First-principles data

1. AgAl2CuS3Te (space group #1): DFT-r2SCAN average distance between Ag and its 4 nearest neighbours 2.599 Å
2. Ag3Cu2LiP2S8 (space group #5): DFT-HSE06 average distance between Ag and its 4 nearest neighbours 2.582 Å, average distance between Li and its 4 nearest neighbours 2.426 Å
3. CuAg3Zn2Si2S8 (space group P1): DFT-HSE06 average distance between Ag and its 4 nearest neighbours 2.545 Å
4. AgAuCd4Ga2O8 (space group #5): DFT-r2SCAN average distance between Ag and its 4 nearest neighbours 2.340 Å, average distance between Au and its 4 nearest neighbours 2.363 Å
5. Cu3AgGe2S6 (space group P1): DFT-r2SCAN average distance between Ag and its 4 nearest neighbours 2.502 Å